First-principles data

With DFT (r2SCAN), we obtain for a substitutional S impurity at the O site (site 6 of 6) in SrO6Br2 (Cc) (1/24 substitution) an energy of substitution of 1.99 eV.
With hybrid DFT (HSE06), we obtain for the (100) surface of AlSnS2 (I4/mcm) (3.9 Å film) (remark: doubtful) a DOS within ~0.2 eV of EF of 0.326 states/eV per atom.
Calculations on Cl substituting for Se in Zn3SSeTe (Imm2) (1 in 5) with r2SCAN+D4 yield an energy of substitution of 1.46 eV.
With HSE03, we obtain for In substituting for Fe in cubic BaFeO3 (Pm-3m) (1 in 8) a DOS within ~0.4 eV of EF of 0.088 states/eV per atom, a spin polarisation in the vicinity of the Fermi level of 85.91 %, a net spin magnetic moment per cell of 27 Bohr magnetons and a maximum atom-resolved spin moment of 3.707 Bohr magnetons.
With hybrid DFT (HSE06), we obtain for Mg2CdHgSe4(11-20) (P3m1) (6.4-Å-thick slab) an average distance from each atom to its closest neighbor of 2.553 Å, an extent of the slab's atomic coordinates along the surface normal of 4.707 Å and a shortest interatomic contact of 2.487 Å.
Calculations on RuPdGa2(110) (Fm-3m) (6.4-Å-thick slab) with PET-OMat-S (machine-learned potential) yield a specific surface energy of 1.05 J m⁻².
With SevenNet-l3i5 (machine-learned potential), we obtain for ScAl2Si2 (P-3m1) a cell volume per atom of 18.7 Å³/atom.
Calculations on FePd2Ni6 (C2/m) with DFT (r2SCAN) yield a DOS within ~0.2 eV of EF of 0.831 states/eV per atom, a spin polarisation in the vicinity of the Fermi level of -69.44 % and a maximum atom-resolved spin moment of 3.281 Bohr magnetons.
With HLE17, we obtain for the (311) face of Cr (elemental chromium) (Im-3m) (3.8-Å-thick slab) (remark: doubtful: the run may have ended in a false, metastable or unconverged electronic or spin state) a total magnetic moment per atom of 4.85 Bohr magnetons per atom.
Calculations on Rb2Hg2SnI4(101) (I4/mmm) (6.3-Å-thick slab) with hybrid DFT (HSE06) yield an average distance from each atom to its closest neighbor of 3.247 Å, an extent of the slab's atomic coordinates along the surface normal of 3.844 Å and a shortest interatomic contact of 3.025 Å.
With HISS, we obtain for the (110) surface of HfTiTaPd (P4mm) (9.1 Å film) (remark: doubtful: it includes the strain energy of another functional's geometry) a specific surface energy of 2.10 J m⁻².
Calculations on the (110) surface of α-ZrSi (Pnma) (5.0 Å film) with r2SCAN+SOC yield a work function Φ of 4.15 eV.
With DFT-PBEsol, we obtain for Fe2Co7Al3 (Immm) a cell volume per atom of 11.1 Å³/atom.
Calculations on W substituting for Ta in TaNi2Al5 (I4/mmm) (1 in 5) with DFT (r2SCAN) yield an energy of substitution of 1.18 eV.
Calculations on the (001) surface of BaTeS3 (Pnma) (16.5 Å film) with SG4 yield a calculated direct band gap of 2.027 eV.
Calculations on Pb substituting for Tl (next to 3 S) in Tl3SCl (C2/m) (1 in 18) with r2SCAN+rVV10 yield an energy of substitution of 0.26 eV.
Calculations on a substitutional Cd impurity at the Ir site in IrAl3 (P6_3/mmc) (5.56% Cd-doped) with DFT-PBEsol (remark: doubtful: the cells may differ in a second way, such as a distortion that only some of them made, so their differences needn't come from the stated change) yield a DOS within ~0.4 eV of EF of 0.222 states/eV per atom.
Calculations on a neutral Ti-site vacancy (next to 3 C, 1 N and 2 O) in Ti8C4NO3 (R-3m) (supercell size: 32 atoms, reference: pure elements) with DFT-PBEsol yield a defect formation energy of 4.50 eV.
Calculations on FeIr2Pt(100) (I-4m2) (3.8-Å-thick slab) with DFT-PBEsol yield a DOS within ~0.2 eV of EF of 1.148 states/eV per atom, a spin polarisation in the vicinity of the Fermi level of -8.74 % and a maximum atom-resolved spin moment of 3.083 Bohr magnetons.
With DFT-PBEsol, we obtain for LaY3Si4 (Cm) a calculated band gap of 0.00 eV.
Calculations on Al substituting for Ge in TiRh4Zn2Ge (P4/mmm) (1 in 4) with DFT (r2SCAN) yield a DOS within ~0.4 eV of EF of 0.262 states/eV per atom.
Calculations on a substitutional Al impurity at the Ga site in GaSiTe4 (I-4) (1/8 substitution) with DFT (LDA) (remark: doubtful: it includes the strain energy of another functional's geometry) yield an energy of substitution of -0.31 eV.
Calculations on CaPtGe (P21/c) with DFT (r2SCAN) yield a cell length a of 6.050 Å, a lattice constant b of 5.924 Å, a cell length c of 7.861 Å and an interaxial angle β in the conventional cell of 117.9 deg.
Calculations on Ru2CuAl3 (P4/mmm) with SCAN (remark: doubtful: the average over energy may be far from the value at the Fermi level itself, and can even change the other way) yield a DOS within ~0.4 eV of EF of 0.354 states/eV per atom.
With DFT (r2SCAN), we obtain for the (11-20) surface of GaAl2BP4 (P3m1) (7.4 Å film) an electron affinity χ of 3.84 eV.
Calculations on the (11-20) surface of NiAs-type MgTe (P63/mmc) (10.5 Å film) with HSE12s yield an ionization potential (IP) of 5.84 eV.
With DFT-PBEsol, we obtain for a neutral Pt-site vacancy (site 5 of 5) in MoCoPt14 (P4/mmm) (periodic cell with 32 atoms) a DOS within ~0.4 eV of EF of 1.176 states/eV per atom, a spin polarisation in the vicinity of the Fermi level of -10.65 %, a net spin magnetic moment per cell of 6.401 Bohr magnetons and a maximum atom-resolved spin moment of 2.119 Bohr magnetons.
With r2SCAN+rVV10, we obtain for a substitutional Mn impurity at the Cu site in CuAu-ordered copper indium disulfide (P-4m2) (1/8 substitution) (remark: doubtful: the moment doesn't fit the electron count, so bands are partly filled on this k-mesh) a net spin magnetic moment per cell of 4.966 Bohr magnetons and a maximum atom-resolved spin moment of 4.283 Bohr magnetons.
Calculations on the (0001) surface of Ca3WN3 (P63/m) (10.0 Å film) with N12 yield a DOS within ~0.2 eV of EF of 0.441 states/eV per atom.
With DFT (r2SCAN), we obtain for a substitutional Sn impurity at the Ta site in TaNi6Zn (P4/mmm) (1/4 substitution) a DOS within ~0.4 eV of EF of 0.615 states/eV per atom, a spin polarisation in the vicinity of the Fermi level of -37.24 %, a net spin magnetic moment per cell of 3.303 Bohr magnetons and a maximum atom-resolved spin moment of 0.402 Bohr magnetons.
With HLE16, we obtain for Pb6S5Te (C2/m) (remark: doubtful) a mh* (harmonic average over directions) of 0.238 mₑ.
With DFT (LDA), we obtain for a neutral P-site vacancy (next to 1 Al and 3 In) in In2Al2N3P (Pm) (periodic cell with 32 atoms) a calculated largest spacing between adjacent energy levels near the Fermi level of 0.203 eV and a calculated occupied-unoccupied gap of 0.000 eV.